Computed values

We ran vdW-DF2 on atomic hydrogen adsorbed on the clean (111) facet of Cu (areal density of adsorbates: 1.14 nm⁻²) and found that its shortest adsorbate–surface H–Cu distance is 1.76 angstrom.